Crystal	Space group	Case	Functional	Surface energy σ [J m-2]
monoclinic Ni₇Si₈ (101̄)	P2/m	half a layer of Ni termination above Ni₂Si₂	r²SCAN	1.81
monoclinic Hf₂Y₂N₃ (311̄)	C2/m	Hf termination above Y₂N₃	r²SCAN	1.32
tetragonal Mg₂BaSb₂ (101)	I4/mmm	Sb termination above Mg	r²SCAN+rVV10	0.70
hexagonal Rh₂Mg₃Sc₃ (101̄0)	P6̄2m	half a layer of ScMg termination above Mg	r²SCAN	1.07
orthorhombic CuSr₂F₆ (001)	Cmce	half a layer of F termination above 2 F and Sr₂Cu	r²SCAN	0.70
orthorhombic MoDyB₄ (211)	Pbam	MoDyB4 termination above MoDyB4	r²SCAN	2.52
Pb4Zr3TiO12	Cm	(010) surface, ending in half a plane of Pb2Zr2O2 over O	r²SCAN	1.20
BaB4O7	Pnma	(101) surface, ending in B2O3 over BaO2	r²SCAN	0.64
La3BeVS7	P63	(11-20) surface, ending in La over LaS2	r²SCAN	0.79
Sc2O2S	P63/mmc	(10-12) surface, ending in Sc over O	r²SCAN	1.43
orthorhombic Sc₄SrO₆ (001)	Cmcm	half a layer of SrO termination above O	r²SCAN	1.18
tetragonal BiLaOS₂ (001)	P4/nmm	S termination above Bi	r²SCAN+rVV10	0.29